First-principles data

Compound & Symmetry & Method & Theoretical bandgap [eV] & measured \\
\hline
zinc-blende CdSe & F-43m & PBE0 & 2.0 & band gap = 1.7 eV (sphalerite, 300 K, direct) \\
Ga2AlInAs2Sb2 & Pm & HSE06 & 0.9 & - \\